Computed values

Calculations on a (10-11)-oriented Na$_2$O$_2$ surface (P-62m) (top layer half a plane of Na, then Na and O) with r2SCAN yield an outer atoms move out from slab middle (Na) of -0.03 Å.
With HSE06, we obtain for F on O's site next to F on O's site in alpha-SnO (P4/nmm) a net spin moment (charge +2) of 0 μB.
With r2SCAN with HSE06 band edges, we obtain for Mg vacancy in BaCa2MgSi2O8 (P-3) a zero phonon line (electron capture at charge -1) of 5.19 eV, a relaxation energy (electron capture at charge -1) of 1.62 eV, a mean phonon energy (electron capture at charge -1) of 64 meV, a lower bound on the Huang Rhys factor (electron capture at charge -1) of 25.3, a classical barrier to nonradiative capture (electron capture at charge -1) of 1.96 eV and an emission peak if radiative (electron capture at charge -1) of 3.57 eV.
With HSE06, we obtain for La replacing Ca in barytocalcite Ba₀.₅Ca₀.₅CO₃ (remark: further charges may be stable) a transition level above valence band (+1/-1) of 4.98 eV, a transition level below conduction band (+1/-1) of 1.74 eV, a transition level above valence band (-1/-3) of 5.97 eV and a transition level below conduction band (-1/-3) of 0.75 eV.
With HSE06, we obtain for a (111)-oriented NbDyBa$_2$O$_6$ surface (Fm-3m) (top layer half a plane of Dy, then BaO$_3$, from the bulk band edges) (remark: 4f levels left out) an ionization potential of 3.77 eV.
Calculations on a (11-3)-oriented OsNd$_2$NaO$_6$ surface (P2$_1$/c) (top layer O, then 2 O) with r2SCAN yield a surface energy of 1.19 J/m2.
Calculations on B$_{\mathrm{Al}}$–Be$_{\mathrm{Al}}$ in AlN with PBE0 (remark: the host may rearrange around B_Al–Be_Al(+1)) yield a transition level above valence band (+1/0) of 0.65 eV.
With r2SCAN with HSE06 band edges, we obtain for a V$_{\mathrm{Cd}}$ center in CdP$_4$ (P2$_1$/c) (defect formation energy minimized over growth conditions) (remark: further charges may be stable) a formation energy with Fermi level at valence band top (charge -2) of 1.55 eV.
With r2SCAN, we obtain for Bi$_2$Ge$_3$O$_9$ (P6$_3$/m) an energy above hull of 21 meV/atom, a cohesive energy of 4.63 eV/atom, a density of 6.16 g/cm³ and a formation energy with spin-orbit coupling of -1.581 eV/atom.
Calculations on a (010)-oriented ZnMg$_2$Te$_3$ surface (Cc) (top layer MgZnTe$_2$, then MgTe) with r2SCAN+rVV10 yield a computed gap at face of 2.60 eV.
Calculations on a (10-10)-oriented AlTa$_4$C$_3$ MAX phase surface (top layer Ta$_2$AlC$_2$, then Ta$_4$C$_2$) with r2SCAN yield a surface energy of 2.90 J/m2.
Calculations on Ag on Zn's site next to Mg on Zn's site in wurtzite ZnO (P63mc) with r2SCAN yield a binding energy (positive if they attract) (Ag_Zn(+1) + Mg_Zn(0) → Ag_Zn–Mg_Zn(+1)) of -0.03 eV, a binding energy (positive if they attract) (Ag_Zn(0) + Mg_Zn(0) → Ag_Zn–Mg_Zn(0)) of 0.01 eV and a binding energy (positive if they attract) (Ag_Zn(-1) + Mg_Zn(0) → Ag_Zn–Mg_Zn(-1)) of 0.02 eV.
Calculations on a Sn$_{\mathrm{Bi}}$ center in MgBi$_2$Se$_4$ (R-3m) (defect formation energy minimized over growth conditions) with r2SCAN+rVV10 with HSE06 band edges (remark: further charges may be stable) yield a formation energy with Fermi level at valence band top (charge +1) of -0.06 eV, a formation energy with Fermi level at valence band top (charge 0) of 0.43 eV and a formation energy with Fermi level at valence band top (charge -1) of 0.82 eV.
With r2SCAN, we obtain for N on O's site next to interstitial H in theta-Al2O3 (C2/m) a binding energy (positive if they attract) (N_O(+1) + H_i(+1) → N_O–H_i(+2)) of -0.30 eV, a binding energy (positive if they attract) (N_O(-1) + H_i(+1) → N_O–H_i(0)) of 2.19 eV and a binding energy (positive if they attract) (N_O(-1) + H_i(-1) → N_O–H_i(-2)) of -0.79 eV.
With r2SCAN with HSE06 band edges, we obtain for O vacancy in Pr5Si2O8(SeO3)3F (P-1) (site 2i at 0.35 0.69 0.32, in the growth that favours it most) (remark: further charges may be stable) a formation energy with Fermi level in mid gap of 2.78 eV.
With r2SCAN+rVV10, we obtain for a (100)-oriented Ag$_2$BaSiSe$_4$ surface (I-42m) (top layer 2 Se, then BaAg$_2$Si, from the bulk band edges) an ionization potential of 4.80 eV.
With r2SCAN with HSE06 band edges, we obtain for a Li$_{\mathrm{Zn}}$ center in cubic In$_2$ZnS$_4$ (defect formation energy minimized over growth conditions) a formation energy with Fermi level at valence band top (charge +3) of -0.54 eV, a formation energy with Fermi level at valence band top (charge +2) of 0.46 eV, a formation energy with Fermi level at valence band top (charge +1) of 1.31 eV and a formation energy with Fermi level at valence band top (charge -1) of 1.52 eV.
Calculations on Nd on Mo's site in MoTe2 (P-6m2) (site 1a at 0 0 0) with r2SCAN+rVV10 with HSE06 band edges (remark: further charges may be stable) yield a zero phonon line (electron capture at charge 0) of 0.82 eV, a relaxation energy (electron capture at charge 0) of 0.09 eV, an emission peak if radiative (electron capture at charge 0) of 0.73 eV and an emission width at 300 K (electron capture at charge 0) of 0.16 eV.
Calculations on a Mg$_{\mathrm{Ti}}$ center in geikielite (TiMgO$_3$) with r2SCAN with HSE06 band edges yield a zero phonon line (electron capture at charge -1) of 3.45 eV, a relaxation energy (electron capture at charge -1) of 1.24 eV, a mean phonon energy (electron capture at charge -1) of 60 meV, a lower bound on the Huang Rhys factor (electron capture at charge -1) of 20.8, a classical barrier to nonradiative capture (electron capture at charge -1) of 0.98 eV and an emission peak if radiative (electron capture at charge -1) of 2.21 eV.
With DD-RSH-CAM, we obtain for a K$_{\mathrm{Ba}}$ center in GaYBa$_2$Te$_5$ (Cmc2$_1$) (Wyck. 4a, frac. coords. 0 0.13 0.36) (remark: further charges may be stable) a transition level above valence band (+1/-1) of 0.18 eV and a transition level below conduction band (+1/-1) of 1.17 eV.
With r2SCAN+rVV10, we obtain for a (100)-oriented AlSr$_2$GeP surface (P2$_1$/m) (top layer SrP, then Sr, from the bulk band edges) an electron affinity of 2.67 eV.
With r2SCAN+rVV10 with HSE06 band edges, we obtain for a H$_{\mathrm{i}}$ center in Sc$_2$NdNa$_3$Te$_6$ (C2/m) (defect formation energy minimized over growth conditions) (remark: further charges may be stable) a formation energy with Fermi level in mid gap of 1.72 eV.
With HSE06, we obtain for YBr2Cl (C2/m) a computed layer band gap of 5.42 eV.
With HSE06, we obtain for a V$_{\mathrm{Zn}}$ center in Zn$_3$TeSe$_2$ (Cc) (Wyck. 4a, frac. coords. 0.02 0.24 0.5) a transition level above valence band (+2/0) of 0.16 eV, a transition level below conduction band (+2/0) of 2.11 eV, a transition level above valence band (0/-2) of 0.55 eV and a transition level below conduction band (0/-2) of 1.72 eV.